We ran r2SCAN on a H_i center in 2H-WS2 (P6_3/mmc, No. 194) (net spin moment: 0 μB for charge +1, 1 μB for charge 0, metastable defect configuration for charge +1) (remark: this method missed its lab check) and found that its transition level above valence band (+1/0) is 0.69 eV and its transition level below conduction band (+1/0) is 0.40 eV.
When the Σ3 (111)[1-10] symmetric tilt CSL boundary in CsCl-type NiAl with Ni substituted by Ag (optimal segregation site, A = 0.57 nm² per solute atom) is calculated with r2SCAN, the shortest Ag-Ni distance from the solute is 2.43 Å, the shortest Ag-Al distance from the solute is 2.51 Å, the Bader charge of the Ag solute is -1.73 e and the Voronoi volume of the Ag solute is 13.5 Å³.
We ran r2SCAN+rVV10 on an O atom (bonded to C, and to Zr of the surface) of intact adsorbed CF3COOH on bare monoclinic ZrO2(-111) (coverage 0.75 per nm²) (remark: at best metastable, as a reacted form is lower; a bond of the surface opens) and found that its bond length O-C is 1.31 Å, its bond length O-Zr (to the surface) is 2.07 Å and its height above the adsorbate-free surface's top heavy atom is 0.7 Å.
We ran rev-vdW-DF2 on SiHCl2 adsorbed on Co/Si-terminated CoSi(100) precovered with 1.9 (Cp) per nm² (1.56 nm² cell) and found that its shortest bond from adsorbate Si to surface Co is 2.24 Å, its shortest bond from adsorbate Si to surface Si is 2.66 Å, its shortest bond from adsorbate H to surface Co is 1.59 Å, its longest Cl-Si bond length within the adsorbate is 2.14 Å and its Si-H bond length within the adsorbate is 1.75 Å.
We ran HISS + one-dimensional multiphonon theory with HSE06 coupling on the (Sn_Ga + H_i) complex in hexagonal GaN (net spin moment: 0 μB for charge +2, 1 μB for charge +1, metastable defect configuration for charge +2) (remark: one charge is never the lowest (negative U); the pair isn't bound at some charges; one vibration describes it poorly; from an extrapolated curve; other routes probably dominate; such values missed their lab check badly, and real capture can be far faster) and found that its direct multiphonon capture cross-section at 300 K (electron capture at charge +2) is 3.3e-14 cm².
We ran PBEsol on rescaled r2SCAN geometries on cleavage through a sheet of Cd on Ir sites in the (111) plane of Ir (Fm-3m) (3.91 Cd per nm² or 1 per 4 primitive cells of the plane, neutral cell, cut between atomic planes 2.22 Å apart) (remark: the same calculation in r2SCAN missed its lab check) and found that its change in the relaxed work of separation per Cd atom (its segregation energy from the crystal to the new surface, negative if it embrittles) is -1.50 eV and its relative change in the relaxed work of separation (from the pure crystal's) is -17.8 %.
We ran r2SCAN on HSE06 geometries on the (Zr_Al + V_N) complex in wurtzite AlN (charge -1, spin 1/2, about Cs symmetry, nucleus: Al with 4 N at 1.87 to 1.90 Å, 5.3 Å from the atom with the most spin, mean of 2 alike) (remark: the sign means little, as η is near 1) and found that its quadrupole coupling eQVzz/h of ²⁷Al is 2.08 MHz.
We ran r2SCAN on r2SCAN+rVV10 geometries on Os-doped 2H-WSe2 (P63/mmc) with 4.17% of W sites substituted (6.7×10²⁰ cm⁻³) (bulk, supercell with neutral dopants, fixed undoped r2SCAN+rVV10 lattice, Wyckoff site symmetry mm2, spin-orbit coupling omitted) (remark: not checked against measurements; other states lie between the host-like edges) and found that its calculated change in the band gap on doping (between the host-like band edges) is 0.026 eV.
We ran LDA on Be/O co-substituted wurtzite Al0.75Sc0.25N (2.08% of cation sites Be, 2.08% of anion sites O) (no applied stress, one quasirandom Al35Sc12BeN47O supercell, single-domain homogeneous reversal by way of the h-BN-type structure) (remark: the same calculation in r2SCAN+rVV10 missed its lab check; real films switch at far lower fields) and found that its intrinsic coercive field from the path's steepest slope (forward) is 13.1 MV/cm and its intrinsic coercive field from the path's steepest slope (backward) is 12.6 MV/cm.
We ran G0W0 from r2SCAN + r2SCAN+rVV10 relaxation energies on a Pd_i center in cubic ordered Mg0.75Cd0.25Te (P-43m, No. 215) (atomically ordered alloy) (remark: a lower state may be missing; spin-orbit coupling matters here, and is left out; less sure for a partly filled d or f shell; the host's gap may be too narrow; not converged with the cell's size; not checked against measurements) and found that its transition level above valence band (+1/0) is 0.81 eV.
We ran PBEsol on the band of the Hf-Cl stretch of Cl bonded to Hf (one mode per cell) at the reacting site after the step O-H* + HfCl4 → O-HfCl3* + HCl on amorphous Al2O3 with 7.2 OH per nm² (1.1 nm² cell) (remark: such values missed their lab check in r2SCAN+rVV10; one small patch, and a learned potential made the glass; other bonds also changed, which the equation doesn't show; the product may have lower forms; less sure, as it couples to atoms that were held) and found that its harmonic wavenumber is 348 cm-1.
We ran HSE06 on the (B_C + Mg_Si) complex in 4H-SiC (quasi-cubic (k) C and Si sites, total magnetic moment 0 μ_B for q = -1 and 1 μ_B for q = -2, metastable configuration for q = -1) (remark: such values missed their lab check) and found that its emission width at 0 K (electron capture at charge -1) is 0.43 eV and its emission width at 0 K (hole capture at charge -2) is 0.40 eV.